{"compound": "Al on Ga's site with added F near the interface of amorphous SiO2 on amorphous InGaZnO4 (model 2)", "system": "6.4 Å into the amorphous InGaZnO4 from interface 1", "method": "HSE06 hybrid DFT", "remark": "one site in one model; includes a wider rearrangement of the stack; its depth differs with its charge; not checked against measurements", "binding energy (positive if bound) relative to interstitial F 7.0 Å into the amorphous InGaZnO4 (Fermi level at mid-gap of amorphous InGaZnO4) [eV]": 0.17}